DFT results

According to r2SCAN with the coupling to phonons, La₃ZnO [Cmcm, No. 63] (spin-orbit: if heavy) has a Sommerfeld constant from r2SCAN with any spin-orbit coupling correction included of 13.89 mJ/(mol K²).

According to an optimally tuned hybrid (PBE-based, with a spin-orbit correction), Zn₂As₂O₇ [C2/m, No. 12] has an offset of the lowest direct gap above the band gap, calculated with the optimally tuned hybrid of 0.44 eV.

At the G0W0 from r2SCAN (with r2SCAN's spin-orbit coupling added) level, iridarsenite (IrAs₂) shows a calculated G0W0+SOC direct band gap of 1.52 eV and a calculated energy of the minimum direct gap above E_g in G₀W₀ with SO coupling of 0.35 eV.

At the r2SCAN meta-GGA level, SrMg5In2 [Immm] shows a mass density of 3.42 g/cm3, a decomposition energy (negative if stable) of 18 meV per atom, a cohesive energy E_c of 2.11 eV atom⁻¹ and a total density of states (TDOS) at E_F of 0.35 per eV per atom.

According to G0W0 from r2SCAN, ScZrN [P6̄m2, No. 187] has an inelastic lifetime τ of 2 eV electrons in the G0W0 approximation of 4.6 fs, a G0W0 electron inelastic mean free path at 2 eV of 1.6 nm, a G0W0 electron inelastic mean free path at 5 eV of 0.3 nm, an inelastic lifetime τ of 2 eV holes in the G0W0 approximation of 1.9 fs and an inelastic mean free path (IMFP) of 2 eV holes from G₀W₀ of 0.6 nm.

According to DFT-LDA, Li₃Sr₃Ni₄N₄ [Immm, No. 71] has a mass density of 4.32 g/cm3, a decomposition energy (negative if stable) of -19 meV per atom and a total density of states (TDOS) at E_F of 0.43 per eV per atom.

At the r2SCAN meta-GGA level, wurtz-stannite Cu₂CdSiSe₄ shows an ε_∞ of 8.15, a frequency of the lowest-lying optic mode at the zone centre of 41 cm⁻¹, a top of the phonon spectrum at Γ with the LO–TO correction applied of 423 cm⁻¹ and a dielectric factor 1/ε∞ − 1/ε0 in the Fröhlich coupling of 0.0285.

According to HSE06 hybrid DFT, YSb₃Se₆ [P2₁/m, No. 11] has a calculated electronic band gap of 1.22 eV.

According to r2SCAN meta-GGA, the (31-1) surface of Ho2Re2C3 [C2/m] has a specific surface energy of 1.47 J m⁻².

According to r2SCAN meta-GGA, a (310) slab of Li₄BaPd₂ [P4₂/mnm, No. 136] has a specific surface energy of 0.66 J m⁻².

According to DFT (PBEsol), Pt6AuSb [Fm-3m] has a resistivity of a square wire of width 8 nm at 300 K of 41.6 μΩ cm.

At the r2SCAN meta-GGA level, NiCu7 [Fm-3m] shows a photon-energy span of the hyperbolic band of 0.00 eV, a chroma C* of 7, a CIELAB lightness of 86, a CIE a* of 0.00, a yellowness (b*) of 7 and a lowest principal plasma energy of 6.33 eV.